We ran HSE06 on the Fe interstitial near the SiO2/Si(001) interface (model 2) (depth 1.5 Å in Si (interface 1), bonded to 4 O in charge state +2 and to 6 Si in charge state -2) (remark: one site in one model; includes a wider rearrangement of the stack; the defect moves or rebonds away from this site; a charge may be bound only by the small cell; its depth differs with its charge; includes rebonding) and found that its vertical (Franck–Condon) transition level from charge state +2 to +1, above EV of Si is 0.73 eV, its lattice relaxation energy following the vertical +2 → +1 transition is 0.59 eV, its vertical (Franck–Condon) transition level from charge state +1 to +2, above EV of Si is -0.28 eV, its lattice relaxation energy following the vertical +1 → +2 transition is 0.43 eV and its ΔQ (+2/+1) is 5.1 amu^½ Å. When H_i close to the Si(001)–HfO2 boundary (interface 2, HfO2 against the lower (001) face of Si, 7.9 Å into the Si, bonded to 2 Si when charged +1, to 1 Si when charged -1) is calculated with HSE06 (remark: one site in one model; a metastable level; its depth differs with its charge; this method missed its lab check; includes rebonding), the vertical (Franck–Condon) transition level from charge state -1 to 0, above EV of Si is 0.33 eV and the ΔQ (0/-1) is 5.6 amu^½ Å. When a Si vacancy defect near the (001) Si/Al2O3 interface (Si side of interface 1 (upper Si(001) face adjoining Al2O3), depth 8.6 Å, site with 4 Si neighbors) is calculated with HSE06 (remark: one site in one model; one charge is only metastable; a nearby site is lower; a lower state of another sort isn't counted; this method missed its lab check), the vertical (Franck–Condon) transition level from charge state +2 to +1, above EV of Si is -0.09 eV, the lattice relaxation energy following the vertical +2 → +1 transition is 0.20 eV and the ΔQ (+2/+1) is 2.3 amu^½ Å. We ran HSE06 on a Si vacancy defect near the (001) Si/Si4O5N2 interface (3.4 Å deep on the Si side of interface 1, 4 Si bonds at the site) (remark: one site in one model; one charge is only metastable; the defect moves or rebonds away from this site; a nearby site is lower; a lower state of another sort isn't counted; not converged with the cell's size; this method missed its lab check; includes rebonding) and found that its vertical (Franck–Condon) transition level from charge state -3 to -2, above EV of Si is 1.40 eV and its ΔQ (-2/-3) is 11.1 amu^½ Å.